Computed values

Within r2SCAN molecular dynamics, the recoil ejection of F from the surface of hydroxylated α-Al2O3(0001), with 15.3 bridging OH per nm², then modified (added HF: 0.7 per nm²) (kick along the outward normal to the F atom, which has 2 F-Al bonds to the surface and lies 3.22 Å below the highest atom, 1.37 nm² cell at 0 K, one trajectory after a recoil of 9.583 eV) is found to have a greatest force pulling the F back of 2.76 eV/Å, a rise of the F at the greatest force of 0.63 Å, an angle of its flight from the normal (as the F comes clear) of 3 degrees, a kinetic energy of its lateral motion (as the F comes clear) of 0.01 eV, a kinetic energy of the slab (as the F comes clear) of 0.63 eV and a largest displacement in the slab (as the F comes clear) of 0.40 Å. Within r2SCAN meta-GGA, a Zn atom (bonded to 4 O; 2.52 Å from the defect) at interstitial H (charge -1; as a hydroxyl; nearest metals Zn at 2.5 Å, Zn at 2.6 Å, Zn at 2.7 Å, Zn at 2.8 Å and Zn at 2.9 Å) in gallium zinc oxide (amorphous, 1 Ga per 5 Zn) (remark: not checked against measurements; a learned potential made the glass; metals trap two of the electrons, and in HSE06 such forms are almost never as stable as charge +1; includes a lasting rearrangement of the glass; without the cell's charged background, about 0.2 eV higher per unit of positive charge; with the core hole its sign may differ) is found to have an initial-state Zn 1s binding-energy shift (relative to its element's mean in the defect-free film) of 0.37 eV and an initial-state Zn 1s binding-energy shift (relative to the same atom without the defect) of 0.24 eV. Within DD-PBE0 on HSE06 geometries, a vacancy–Be defect pair (Va_O–Be_Ga) in monoclinic Ga2O3 (charge 0, spin 1/2, on the Ga site with 4 O at a mean 1.84 Å and the O site with 3 Ga at a mean 1.91 Å, about Cs symmetry, nucleus: Ga with 4 O at 1.83 to 1.88 Å, 3.42 Å from the atom with the most spin) (remark: this charge is never the stable one; the isotropic part lacks core polarization) is found to have an isotropic ⁶⁹Ga hyperfine coupling a of 143 MHz and an axial ⁶⁹Ga hyperfine coupling b (A∥ = a + 2b) of 4.38 MHz. Within r2SCAN meta-GGA, a H–vacancy defect pair (H_i–Va_Cd) in zincblende CdTe [F-43m, no. 216] (charge +1, Cs symmetry, local vibrational mode: the highest of 3 found about its light atoms, mainly a stretch of Te-H) is found to have a share of the mode's kinetic energy (on the defect's H) of 0.99 and an angle of the motion from a ⟨111⟩ direction (for the defect's H) of 3 degrees.